At the HSE06 level, AgAl7 (Cmmm) shows a volume of 16.5 A^3/atom.